First-principles data

- Mo((CH3)3CN)2Cl2 adsorbed on Mo(110) precovered with 2.3 (CH3)3CN per nm², 1.75 nm² surface supercell: rev-vdW-DF2 (remark: this method missed its lab check on clean surfaces; it may split as it lands) adsorption energy (negative if bound) -3.44 eV
- SiH₄(ads) on F-precovered Ir(211) with an F areal density of 12.8 × 10^14 cm⁻², 1.09 nm² surface supercell: rev-vdW-DF2 (remark: this method missed its lab check on clean surfaces; the layer rearranges into a higher form than its reference, and a lower one may exist; a pose with a barely broken bond is lower; an adsorbed state may be short-lived; it may split as it lands) adsorption energy (negative if bound) -0.89 eV
- MeOH adsorbed on hydroxylated monoclinic ZrO2(-111), with 2.3 terminal OH, 2.3 bridging OH and 2.3 H2O per nm², coverage 0.75 per nm², intact: ωB97M-V//r2SCAN+rVV10 (remark: not checked against measurements) adsorption energy (negative if bound) -1.18 eV
- Al(C2H5)3 adsorbed on Al-terminated Al3Ta(110) precovered with 7.2 Cl per nm², 1.4 nm² cell: r2SCAN+rVV10//rev-vdW-DF2 (remark: the same calculation in rev-vdW-DF2 missed its lab check on clean surfaces; the surface itself rearranges; the layer rearranges into a lower form than its reference; may include a further rebuilding of the surface) adsorption energy (negative if bound) -0.89 eV
- Al/Ru-terminated RuAl(110) with adsorbed cyclo-CH(CH₂CH₃)CH₂CH₂CH₂CH₂: RPBE//rev-vdW-DF2 (remark: the same calculation in rev-vdW-DF2 missed its lab check) adsorption energy (negative if bound) 0.25 eV, formation energy (against CH4(g) and H2(g)) 5.92 eV
- AlH2I adsorbed on Al-terminated D023-ZrAl3(110): r2SCAN+rVV10//rev-vdW-DF2 (remark: the same calculation in rev-vdW-DF2 missed its lab check) adsorption energy (negative if bound) -2.55 eV, formation energy (against Al(s), HI(g) and H2(g)) -2.54 eV
- MoO₂Br₂ on Si-terminated Mo₃Si(110) with 17.7 Mo atoms per nm² preadsorbed, 1.35 nm² surface supercell: r2SCAN+rVV10//rev-vdW-DF2 (remark: the same calculation in rev-vdW-DF2 missed its lab check on clean surfaces; it may split as it lands) adsorption energy (negative if bound) -8.29 eV
- cyclo[C(CH₂CH₃)(SiI₃)CHCHCHCH] on the Ni/Si-terminated NiSi (010) facet (axis convention b < a < c): optB88-vdW//rev-vdW-DF2 (remark: the same calculation in rev-vdW-DF2 missed its lab check) adsorption energy (negative if bound) -2.17 eV, formation energy (against CH4(g), SiH4(g), HI(g) and H2(g)) 2.73 eV
- RuCp2 adsorbed on Ge(111), with one H on each top Ge atom, coverage 0.80 per nm², intact: ωB97M-V//r2SCAN+rVV10 (remark: not checked against measurements) adsorption energy (negative if bound) -0.50 eV
- NH₂ adsorbed on fluorinated α-Al₂O₃(11̄02) with 8.2 terminal F and 8.2 bridging F per nm², molecular adsorbate, areal density 0.82 nm⁻²: HSE06-D3//r2SCAN+rVV10 (remark: not checked against measurements; the surface is metastable, as it has a lower form; a bond of the surface opens) adsorption energy (negative if bound) -1.94 eV
- SiMe3(NMe2) adsorbed on GaAs(110), with one OH on each top Ga and one H on each top As, molecular adsorbate, areal density 0.74 nm⁻²: r2SCAN+rVV10 (remark: not checked against measurements; the surface is metastable, as it has a lower form; at best metastable, as a reacted form is lower in r2SCAN+rVV10) adsorption energy (negative if bound) -0.75 eV
- ZnEt2 adsorbed on bare WC(0001), ending in W, molecular adsorbate, areal density 1.14 nm⁻²: rev-vdW-DF2 (remark: the same calculation in r2SCAN+rVV10 missed its lab check; at best metastable, as a reacted form is lower in r2SCAN+rVV10) adsorption energy (negative if bound) -1.63 eV
- Si(OEt)4 adsorbed on Si(111), with one Cl on each top Si atom, molecular adsorbate, areal density 0.87 nm⁻²: rev-vdW-DF2//r2SCAN+rVV10 (remark: not checked against measurements) adsorption energy (negative if bound) -0.59 eV
- SiCl₄ on Si-terminated C54 TiSi₂(111) with a preadsorbed fluorine density of 13.2 × 10¹⁴ atoms/cm², 1.36 nm² surface supercell: rev-vdW-DF2 (remark: this method missed its lab check on clean surfaces; the surface itself rearranges; the layer rearranges into a lower form than its reference; the layer has a lower arrangement that the search missed; the search may have missed a lower arrangement of the layer; may include a further rebuilding of the surface; the layer is metastable) adsorption energy (negative if bound) -0.34 eV, change in adsorption energy from the clean surface (positive if weaker) 0.05 eV
- AlH3(N(CH3)3) adsorbed on Ru(0001) precovered with 1.3 hfac per nm², 1.59 nm² cell, hfac: hexafluoroacetylacetonate: optB88-vdW//rev-vdW-DF2 (remark: the same calculation in rev-vdW-DF2 missed its lab check on clean surfaces; it may split as it lands) adsorption energy (negative if bound) -4.53 eV
- atomic I adsorbed on Si-terminated CoSi2(111) precovered with 3.6 CO per nm², 1.12 nm² cell: RPBE//rev-vdW-DF2 (remark: the same calculation in rev-vdW-DF2 missed its lab check on clean surfaces) adsorption energy (negative if bound) -1.60 eV, change in adsorption energy from the clean surface (positive if weaker) 0.36 eV
- Al(Me-amd)(C2H5)2 adsorbed on Al-terminated NiAl(100), Me-amd: N,N'-dimethylacetamidinate: rev-vdW-DF2 (remark: this method missed its lab check; a bond is so stretched that an adsorbate may be little more than its pieces) adsorption energy (negative if bound) -3.22 eV, formation energy (against Al(s), CH4(g), NH3(g) and H2(g)) 2.91 eV
- atomic Cl adsorbed on Ru/Si-terminated CsCl-type RuSi(110) precovered with 7.2 Cl per nm², 0.97 nm² surface supercell: RPBE//rev-vdW-DF2 (remark: the same calculation in rev-vdW-DF2 missed its lab check on clean surfaces) adsorption energy (negative if bound) -1.96 eV, change in adsorption energy from the clean surface (positive if weaker) 0.56 eV
- TaCl₅ adsorbed on α-cristobalite SiO₂(101) with 4.9 F per nm², molecular adsorbate, areal density 0.61 nm⁻²: RPBE-D3//r2SCAN+rVV10 (remark: not checked against measurements) adsorption energy (negative if bound) -0.38 eV
- CH3 adsorbed on Al/Rh-terminated RhAl(110) precovered with 15.8 Rh per nm², 1.01 nm² cell: RPBE//rev-vdW-DF2 (remark: the same calculation in rev-vdW-DF2 missed its lab check on clean surfaces) adsorption energy (negative if bound) -1.68 eV, change in adsorption energy from the clean surface (positive if weaker) -0.33 eV
- GeH₄ on clean In₀.₅Ga₀.₅As(110), molecular adsorbate, areal density 0.69 nm⁻²: RPBE-D3//r2SCAN+rVV10 (remark: the same calculation in r2SCAN+rVV10 missed its lab check; the alloy is an ordered stand-in) adsorption energy (negative if bound) -0.26 eV
- SiH4 adsorbed on Si-terminated PtSi(011) (axes b < a < c) precovered with 3.8 CH2CHCH2 per nm², 1.58 nm² surface supercell: optB88-vdW//rev-vdW-DF2 (remark: the same calculation in rev-vdW-DF2 missed its lab check on clean surfaces) adsorption energy (negative if bound) -0.37 eV, change in adsorption energy from the clean surface (positive if weaker) -0.09 eV
- GeH₄/m-HfO₂(001) (clean surface), molecular adsorbate, areal density 0.95 nm⁻²: ωB97M-V//r2SCAN+rVV10 (remark: not checked against measurements; the surface is metastable, as it has a lower form; at best metastable, as a reacted form is lower in r2SCAN+rVV10) adsorption energy (negative if bound) -0.57 eV
- HBr adsorbed on fluorinated hexagonal La₂O₃(0001) with 15.0 F per nm², molecular adsorbate, areal density 0.83 nm⁻²: ωB97M-V//r2SCAN+rVV10 (remark: not checked against measurements; one of several forms of this termination; the surface is metastable, as it has a lower form; at best metastable, as a reacted form is lower in r2SCAN+rVV10) adsorption energy (negative if bound) -0.37 eV
- CH₃OH on the Rh(111) surface at a hexafluoroacetylacetonate precoverage of 1.3 nm⁻², 1.57 nm² cell, hfac: hexafluoroacetylacetonate: rev-vdW-DF2 (remark: this method missed its lab check on clean surfaces) adsorption energy (negative if bound) -1.16 eV
- pyridine adsorbed on β-Si3N4(0001) with 6.0 Cl and 6.0 NH per nm², coverage 0.67 per nm², intact: ωB97M-V//r2SCAN+rVV10 (remark: not checked against measurements) adsorption energy (negative if bound) -0.38 eV
- SiCl₄ on Si-terminated IrSi(011) (cell axes b < a < c) pre-covered with 10.2 P/nm², 1.57 nm² surface supercell: RPBE//rev-vdW-DF2 (remark: the same calculation in rev-vdW-DF2 missed its lab check on clean surfaces) adsorption energy (negative if bound) 0.26 eV, change in adsorption energy from the clean surface (positive if weaker) -0.02 eV
- RuCp2 adsorbed on GaN(0001), with three Cl for every four top Ga atoms, coverage 0.95 per nm², intact: r2SCAN+rVV10 (remark: not checked against measurements; the gap nearly closes, so it's sensitive to the cell and method; the slab has an unscreened polarization field) adsorption energy (negative if bound) -0.47 eV
- SiCl₄ adsorbed on the Co/Si-terminated (100) surface of CoSi at an acetylacetonate precoverage of 2.6 nm⁻², 1.56 nm² cell, acac: acetylacetonate: rev-vdW-DF2 (remark: this method missed its lab check on clean surfaces) adsorption energy (negative if bound) -0.43 eV
- CF₂ on clean TaC(100), molecular adsorbate, areal density 0.78 nm⁻²: r2SCAN+rVV10 (remark: this method missed its lab check; at best metastable, as a reacted form is lower in r2SCAN+rVV10) adsorption energy (negative if bound) -2.00 eV
- CH₃ on Si-terminated NbSi₂(101̄2) with 13.7 preadsorbed Si atoms per nm², 1.53 nm² surface supercell: rev-vdW-DF2 (remark: this method missed its lab check on clean surfaces; the surface itself rearranges; the layer rearranges into a higher form than its reference, and a lower one may exist; the layer has a lower arrangement that the search missed) adsorption energy (negative if bound) -2.82 eV, change in adsorption energy from the clean surface (positive if weaker) -0.27 eV
- SiH₂F₂ adsorbed on the Si-terminated HfSi(210) surface (b < c < a): rev-vdW-DF2 (remark: this method missed its lab check; some starts fell apart, so it may be short-lived) adsorption energy (negative if bound) -1.35 eV, formation energy (against HF(g), SiH4(g) and H2(g)) -3.83 eV